Simulation summary

## BaSr2RhO5 (space group Immm)
r²SCAN shifted to the HSE06 gap results
calculated energy difference ΔE (absorption onset minus band gap): 0.16 eV
absorption coefficient at 589 nm from direct transitions: 43 per μm

## YAuGa (space group C2/m), 197Au nuclear gamma resonance (NGR) spectrum
r2SCAN results
Au Mössbauer ΔEQ: 2.46 mm/s
electric field gradient Vzz at Au: 23.2 ×10²¹ V/m²
ηQ(Au): 0.09

## FeRhS4 (space group P21/c)
r2SCAN results
Curie transition temperature: 161 K
mean-field transition temperature TMF: 173 K
Weiss temperature: 173 K
magnon bandwidth: 117 meV

## amorphous Al0.7Sc0.3O1.29N0.14/Ga2AsP insulator-semiconductor interface
r2SCAN results
remark: a learned potential made the glass; this method failed its lab check
insulator mass density ρ: 3.286 g/cm^3
electronic contribution to the insulator's dielectric constant: 3.414